First-principles data

Q: What does binary-encounter-Bethe (BEB) theory on Hartree-Fock orbitals with an ωB97M-V threshold give for gaseous GaCl2(SMe) (name: dichloro(methanethiolato)gallium) (remark: not checked against measurements)?
A: The total electron-impact ionization cross section at 70 eV is 14.8 Å², the total electron-impact ionization cross section at 100 eV is 14.2 Å², the total electron-impact ionization cross section at 200 eV is 11.2 Å², the total electron-impact ionization cross section at 500 eV is 6.63 Å² and the total electron-impact ionization cross section at 1000 eV is 4.07 Å².

Task: estimate the binary-encounter-Bethe (BEB) theory on Hartree-Fock orbitals with an ωB97M-V threshold result for gaseous SnMe3(tBu) (name: (tert-butyl)trimethyltin) (remark: not checked against measurements).
Answer: total electron-impact ionization cross section at 70 eV 23.6 Å², total electron-impact ionization cross section at 100 eV 22.7 Å², total electron-impact ionization cross section at 200 eV 17.7 Å², total electron-impact ionization cross section at 500 eV 10.2 Å² and total electron-impact ionization cross section at 1000 eV 6.12 Å²

Task: estimate the binary-encounter-Bethe (BEB) theory on Hartree-Fock orbitals with an ωB97M-V threshold result for gaseous TeMe(SiH3) (name: methyl(silyl)tellurium) (remark: not checked against measurements).
Answer: total electron-impact ionization cross section at 70 eV 12.7 Å², total electron-impact ionization cross section at 100 eV 11.7 Å², total electron-impact ionization cross section at 200 eV 8.57 Å², total electron-impact ionization cross section at 500 eV 4.74 Å² and total electron-impact ionization cross section at 1000 eV 2.80 Å²

Task: estimate the binary-encounter-Bethe (BEB) theory on Hartree-Fock orbitals with an ωB97M-V threshold result for gaseous NiMe2 (name: dimethylnickel) (remark: not checked against measurements; its ionization threshold is unsure; Hartree-Fock's electronic state may differ from DFT's; a ground state's spin is unsure).
Answer: total electron-impact ionization cross section at 70 eV 9.30 Å², total electron-impact ionization cross section at 100 eV 9.12 Å², total electron-impact ionization cross section at 200 eV 7.49 Å², total electron-impact ionization cross section at 500 eV 4.64 Å² and total electron-impact ionization cross section at 1000 eV 2.90 Å²

Q: What does binary-encounter-Bethe (BEB) theory on Hartree-Fock orbitals with an ωB97M-V threshold give for gaseous MoO2(OiPr) (name: isopropoxodioxomolybdenum) (remark: not checked against measurements; Hartree-Fock's electronic state may differ from DFT's)?
A: The total electron-impact ionization cross section at 70 eV is 14.8 Å², the total electron-impact ionization cross section at 100 eV is 15.0 Å², the total electron-impact ionization cross section at 200 eV is 12.6 Å², the total electron-impact ionization cross section at 500 eV is 7.76 Å² and the total electron-impact ionization cross section at 1000 eV is 4.79 Å².

Task: estimate the binary-encounter-Bethe (BEB) theory on Hartree-Fock orbitals with an ωB97M-V threshold result for gaseous RhH (name: rhodium monohydride) (remark: not checked against measurements; Hartree-Fock's electronic state may differ from DFT's).
Answer: total electron-impact ionization cross section at 70 eV 6.45 Å², total electron-impact ionization cross section at 100 eV 6.26 Å², total electron-impact ionization cross section at 200 eV 5.08 Å², total electron-impact ionization cross section at 500 eV 3.07 Å² and total electron-impact ionization cross section at 1000 eV 1.89 Å²

Task: estimate the binary-encounter-Bethe (BEB) theory on Hartree-Fock orbitals with an ωB97M-V threshold result for gaseous Mo(OH)3 (name: trihydroxomolybdenum) (remark: not checked against measurements; Hartree-Fock's electronic state may differ from DFT's).
Answer: total electron-impact ionization cross section at 70 eV 9.57 Å², total electron-impact ionization cross section at 100 eV 9.76 Å², total electron-impact ionization cross section at 200 eV 8.35 Å², total electron-impact ionization cross section at 500 eV 5.20 Å² and total electron-impact ionization cross section at 1000 eV 3.23 Å²

Task: estimate the binary-encounter-Bethe (BEB) theory on Hartree-Fock orbitals with an ωB97M-V threshold result for gaseous InMe(NH2)2 (name: diamido(methyl)indium) (remark: not checked against measurements).
Answer: total electron-impact ionization cross section at 70 eV 12.3 Å², total electron-impact ionization cross section at 100 eV 12.1 Å², total electron-impact ionization cross section at 200 eV 9.89 Å², total electron-impact ionization cross section at 500 eV 6.01 Å² and total electron-impact ionization cross section at 1000 eV 3.71 Å²

Q: What does binary-encounter-Bethe (BEB) theory on Hartree-Fock orbitals with an ωB97M-V threshold give for gaseous AsH(iPr) (name: hydrido(isopropyl)arsenic) (remark: not checked against measurements)?
A: The total electron-impact ionization cross section at 70 eV is 12.5 Å², the total electron-impact ionization cross section at 100 eV is 11.9 Å², the total electron-impact ionization cross section at 200 eV is 9.12 Å², the total electron-impact ionization cross section at 500 eV is 5.20 Å² and the total electron-impact ionization cross section at 1000 eV is 3.12 Å².

Task: estimate the binary-encounter-Bethe (BEB) theory on Hartree-Fock orbitals with an ωB97M-V threshold result for gaseous SbH2(SiH3) (name: dihydrido(silyl)antimony) (remark: not checked against measurements).
Answer: total electron-impact ionization cross section at 70 eV 9.92 Å², total electron-impact ionization cross section at 100 eV 9.04 Å², total electron-impact ionization cross section at 200 eV 6.51 Å², total electron-impact ionization cross section at 500 eV 3.54 Å² and total electron-impact ionization cross section at 1000 eV 2.08 Å²

Q: What does binary-encounter-Bethe (BEB) theory on Hartree-Fock orbitals with an ωB97M-V threshold give for gaseous AsH2(SiMe3) (name: (trimethylsilyl)arsine) (remark: not checked against measurements)?
A: The total electron-impact ionization cross section at 70 eV is 16.7 Å², the total electron-impact ionization cross section at 100 eV is 15.8 Å², the total electron-impact ionization cross section at 200 eV is 12.0 Å², the total electron-impact ionization cross section at 500 eV is 6.83 Å² and the total electron-impact ionization cross section at 1000 eV is 4.08 Å².

Q: What does binary-encounter-Bethe (BEB) theory on Hartree-Fock orbitals with an ωB97M-V threshold give for gaseous GaCl2(StBu) (name: (tert-butanethiolato)dichlorogallium) (remark: not checked against measurements)?
A: The total electron-impact ionization cross section at 70 eV is 22.0 Å², the total electron-impact ionization cross section at 100 eV is 21.3 Å², the total electron-impact ionization cross section at 200 eV is 16.9 Å², the total electron-impact ionization cross section at 500 eV is 9.96 Å² and the total electron-impact ionization cross section at 1000 eV is 6.09 Å².